First-principles data

Calculations on orthorhombic CoNb$_2$Ni$_3$Si$_4$ (C222, orthorhombic) with r2SCAN yield a density of states within about 0.4 eV of the Fermi level of 0.464 states/eV per atom, a spin polarisation near the Fermi level of -2.06 %, a largest spin moment on one atom of 0.857 μB and an energy of mixing from NbNi2Si2 and NbCo2Si2 in the I4/mmm structure of -0.644 meV/atom.

Calculations on KLaIn2I5Cl (P1) with LDA yield a volume of 41.4 Å³ per atom.

With PET-OMat-S (machine-learned potential), we obtain for orthorhombic LaMg$_2$Zn$_2$ (Fmmm, orthorhombic) a volume of 23.2 Å³ per atom.

Calculations on α-selenium(IV) oxide (under biaxial strain of -3% in the (001) plane, other dimensions fixed) with MACE-MPA-0+D3(BJ) (machine-learned potential) yield an energy relative to the unstrained cell of 6.688 meV/atom and a mean in-plane stress, positive in tension of -2.703 GPa.

With r2SCAN, we obtain for orthorhombic Ca$_2$CdCuGa$_6$ (C222, orthorhombic) a mean distance from Cu to its 4 nearest neighbours of 2.478 Å.

Calculations on rock-salt MgSe (Fm-3m) (-4.5% uniaxial strain along [111], other dimensions held) with LDA yield a calculated smallest direct gap of 2.275 eV. Experimentally, unstrained MgSe (zinc blende, F-43m) has a band gap of 4.05 eV (300 K).

With r2SCAN, we obtain for La2W4SiGe3C2 (I4mm) (-1.6% uniaxial strain along [110]) a density of states within about 0.4 eV of the Fermi level of 0.407 states/eV per atom, an energy relative to the unstrained cell of 5.375 meV/atom and a uniaxial stress, positive in tension of -6.335 GPa.

With LAK, we obtain for tetragonal As$_2$CdPb (P$\bar{4}$m2, tetragonal) an energy of formation of -0.08 eV per atom.

Calculations on Ir2CoNiGe8 (I4/mmm) with LDA yield a density of states within about 0.4 eV of the Fermi level of 0.348 states/eV per atom.

With MACE-MPA-0 (machine-learned potential), we obtain for hexagonal vanadium monoselenide (P6$_3$/mmc, hexagonal) (uniaxial strain ε = -1% along [0001]) (remark: not the ground state) an energy relative to the unstrained cell of 0.299 meV/atom and a uniaxial stress, positive in tension of -0.525 GPa.

Calculations on orthorhombic Bi$_2$CsF$_7$ (Cmmm, orthorhombic) (uniaxial strain ε = +0.75% along [001]) with r2SCAN+D4 yield a calculated smallest direct gap of 4.100 eV.

With HSE06, we obtain for tetragonal Al$_4$GeIr$_5$ (P4/mmm, tetragonal) (uniaxial strain ε = -1% along [110]) a calculated band gap of 0.00 eV.

With TPSS, we obtain for cubic Ni$_2$Sn (Fd$\bar{3}$m, cubic) a volume of 13.8 Å³ per atom.

With r2SCAN+D3(BJ), we obtain for rhombohedral SSc$_2$Se$_2$ (R$\bar{3}$m, rhombohedral) a hole mass (harmonic mean over directions) of 0.729 m_e.

Calculations on tetragonal B$_3$N$_2$P (I$\bar{4}$m2, tetragonal) with PBEsol yield a lowest optical phonon at the zone centre (negative if imaginary) of 349.1 cm⁻¹, a mean electronic relative permittivity of 8.039 and a long-wavelength refractive index (mean over directions) of 2.835.

Calculations on tetragonal magnesium boron nitride (P4/mmm, tetragonal) with vdW-DF3-opt1 yield a lowest optical phonon at the zone centre (negative if imaginary) of 140.9 cm⁻¹.